Formula	Symmetry	Case	Functional	Work function [eV]
TmCoGa5	P4/mmm	(102) surface, no spin	r2SCAN	4.26
Ir11Pt2HgSn12Bi2	R-3m	(0001) surface, another cut	r2SCAN	4.19
CoAl2	Fm-3m, cubic	(331) surface, without spin polarization	r2SCAN	4.43
CaCo2Pt2	I4/mmm	(110) surface	r2SCAN	3.98
ordered Ge0.25Si0.75	P-3m1, trigonal	(10-10) surface	r2SCAN+rVV10	4.80
La2Hg5Sn3	Cmmm, orthorhombic	(151) surface	r2SCAN	3.88
Ni2ZnSi	P4/mmm	(103) surface, no spin	r2SCAN	4.65
LaCo2B2	I4/mmm, tetragonal	(001) surface, without spin polarization	r2SCAN	1.94